DFT results

Task: estimate the PBEsol result for cubic Ti3Mn4Cr (No. 229).
Answer: net magnetization 0.11 μB/atom

Task: estimate the LMBJ result for triclinic ordered SiSbTe1.5S1.5 (No. 1) (remark: doubtful).
Answer: CBM effective mass 0.45 m₀

Task: estimate the vdW-DF3-opt1 result for a neutral Pd interstitial in PdZrF6 (R-3) (32-atom cell, from the pure elements) (remark: doubtful: it includes the strain energy of another functional's geometry).
Answer: formation enthalpy 1.12 eV

Task: estimate the optB88-vdW result for tetragonal ordered Ta0.5Nb0.5C (No. 141).
Answer: near-Fermi-level density of states (DOS, window half-width ≈ 0.2 eV) 0.348 states/eV per atom